Computed values

Within MACE-MPA-0+D3(BJ) (machine-learned potential), orthorhombic Y3NbO7 [Cmcm] is found to have a ΔHf of -3.49 eV/atom.
orthorhombic KScZr2O6 [Pmm2] was studied in revPBE (remark: doubtful: it includes the strain energy of another functional's geometry), where its ΔHf equals -2.89 eV/atom.
Within MACE-MPA-0 (machine-learned potential), orthorhombic PdAuSn8 [C222] is found to have a ΔHf of -0.16 eV/atom.
Within PBE+D3(BJ), BiSb3Te6 [R3m] is found to have a ΔHf of -0.15 eV/atom.
MgPbSe2 [R-3m] was studied in GGA-PBEsol, where its ΔHf equals -0.87 eV/atom.
Within MACE-MPA-0+D3(BJ) (machine-learned potential), PbAl2ZrO6 [P4/mmm] is found to have a ΔHf of -2.71 eV/atom.
InGa4 [P4/nbm] was studied in GGA-PBEsol, where its ΔHf equals 0.06 eV/atom.
trigonal NiZnGe2 [P-3m1] was studied in TPSS (remark: doubtful: it includes the strain energy of another functional's geometry), where its ΔHf equals -0.11 eV/atom.